Simulation summary

- Ti₂HfPb₃O₉ [#65]: SevenNet-l3i5 (machine-learned potential) lowest zone-center optical phonon frequency (negative if imaginary) -195.8 cm^-1
- tetragonal ZrO₂, uniaxial ε_[001] = +2%, ε⊥ = 0: CHGNet 0.3.0 (machine-learned potential) lowest zone-center optical phonon frequency (negative if imaginary) -104.2 cm^-1
- VSe₂, two-dimensional crystal, +1.6% in-plane biaxial strain: SevenNet-0 (machine-learned potential) (remark: not the ground state) lowest zone-center optical phonon frequency (negative if imaginary) 113.1 cm^-1
- GaZn₂CuS₄ [#121], uniaxial [001] strain of +1%: DFT-r2SCAN lowest zone-center optical phonon frequency (negative if imaginary) 87.76 cm^-1, average ε∞ 6.303, static refractive index n(0) averaged over directions 2.511
- zinc-blende SiC, uniaxial [001] strain of +1.2%: DFT-PBEsol lowest zone-center optical phonon frequency (negative if imaginary) 780.0 cm^-1, average ε∞ 7.088, static refractive index n(0) averaged over directions 2.662, birefringence Δn (ne − no) 0.012 [observed: unstrained SiC (3C, F-43m): electronic permittivity = 6.38 (298 K); unstrained SiC (cubic, F-43m): refractive index = 2.65 (at 589 nm); unstrained SiC (moissanite, P63mc): size of the birefringence = 0.043 (synthetic)]
- Ga₂Ge₂Te₅ [#164]: rVV10 lowest zone-center optical phonon frequency (negative if imaginary) -60.64 cm^-1
- GeSi₄C₅ [#119]: PET-OMat-S (machine-learned potential) lowest zone-center optical phonon frequency (negative if imaginary) 179.8 cm^-1
- BiMg [#187], (0001) biaxial strain, ε∥ = +2%, ε⊥ = 0: DFT (LDA) lowest zone-center optical phonon frequency (negative if imaginary) 112.5 cm^-1
- Mg₃SSe₂ [#156]: DFT-PBE lowest zone-center optical phonon frequency (negative if imaginary) 49.57 cm^-1, average ε∞ 4.450
- Zn₂PI [#156]: DFT-PBEsol lowest zone-center optical phonon frequency (negative if imaginary) 46.57 cm^-1
- tetragonal BiOCl [P4/nmm]: PBE+D3(BJ) lowest zone-center optical phonon frequency (negative if imaginary) 68.20 cm^-1
- In₃Ag₁₂Au [#47]: PET-OMAD-S (machine-learned potential) lowest zone-center optical phonon frequency (negative if imaginary) 34.37 cm^-1
- GeGa₂Te₄, two-dimensional crystal: DFT-PBEsol lowest zone-center optical phonon frequency (negative if imaginary) -37.07 cm^-1
- SnCuAg₂ [#156]: PET-MAD-S 1.6 (machine-learned potential) lowest zone-center optical phonon frequency (negative if imaginary) 48.70 cm^-1
- InCu₂ScO₄ [#10]: MACE-MPA-0 (machine-learned potential) lowest zone-center optical phonon frequency (negative if imaginary) 69.01 cm^-1
- Al₃As₂Sb [#156], uniaxial ε_[0001] = +1.5%, ε⊥ = 0: DFT-PBEsol lowest zone-center optical phonon frequency (negative if imaginary) 51.96 cm^-1